When an interstitial Na atom (Na(i)) in Au3K2 (space group No. 166) is calculated with DFT-r2SCAN, the binding energy of one added Na atom is -0.05 eV, the voltage for one added Na atom is -0.05 V, the volume that one added Na atom takes up is 9.9 Å³, the change of the cell's net moment with one Na atom added is 0.00 μB and the energy above rivals with one Na atom added is 66 meV per atom.